Simulation summary

| Formula | Space group | Theory | Remark | Result |
|---|---|---|---|---|
| YPd₄Ga₆ | P6̄m2, no. 187 | r²SCAN | - | electrons per atom (filled shells, Ga 4p) 2.1; band centre from the Fermi level (filled shells, Ga 4p) -3.78 eV |
| CaSe | R3m | r²SCAN+SOC | - | valence split off energy 0.35 eV; valence spin splitting 0.00 meV; conduction spin splitting 0.00 meV |
| MgAlGe | Pnma | r²SCAN | - | unscreened plasma energy of free electrons 5.61 eV; least unscreened plasma energy over polarisations 3.22 eV; lowest plasmon 15.25 eV; plasmonic quality −ε1/ε2 at 633 nm 0.03; sunlight absorbed by an opaque piece 34 %; daylight through a 10 nm film 17 % |
| BiScS₂ | P2/c, no. 13 | r²SCAN+rVV10 | - | resistivity times mean free path along worst axis 807 ×10⁻¹⁶ Ω m² |
| Ca₃Mn(SO₄)₂(OH)₆·3H₂O | P6₃/mmc, no. 194 | HSE06 | - | sizes of the largest moments within atomic spheres (Mn) 2.70 μB |
| SbP₅ | Cm, no. 8 | r²SCAN+rVV10 shifted to the HSE06 gap | - | refractive index at 589 nm (nearly perpendicular to the ab plane) 3.07; refractive index at 589 nm (at 6° from a) 3.94; refractive index at 589 nm (along b) 4.02 |
| TiAl3-type Pd₃In | I4/mmm, no. 139 | r²SCAN | - | elastic constant (C11) 208 GPa; elastic constant (C12) 122 GPa; elastic constant (C13) 149 GPa; elastic constant (C33) 190 GPa; elastic constant (C44) 79.2 GPa; elastic constant (C66) 53.6 GPa |
| CaLaNi₂Ge₄ | Amm2, no. 38 | r²SCAN | - | permittivity at 633 nm (ε1) 1.6; permittivity at 633 nm (ε2) 13 |
| BaMg₁₀Au₂ | Fmmm, no. 69 | r²SCAN | - | shear modulus 17.2 GPa; Young's modulus 45.4 GPa; Poisson ratio 0.32; density 4.24 g/cm³; hydrostatic bulk modulus 42.2 GPa; universal anisotropy index 2.2 |
| Ca3Cu8Ga3 | C2/m | r²SCAN | - | permittivity at 633 nm (ε1) -11; permittivity at 633 nm (ε2) 14 |
| CsSmMnSe₃ | Cmcm, no. 63 | HSE06 | 4f levels left out | calculated least direct gap 2.92 eV |
| Li11Co2O8 | Pmm2 | r²SCAN+U shifted to the HSE06 gap | - | refractive index at 589 nm (along a) 1.85; refractive index at 589 nm (along b) 1.85; refractive index at 589 nm (along c) 1.79 |